Calculated properties

Cu2GaBS4 in #82 by TASK => electron effective mass 0.45 m_0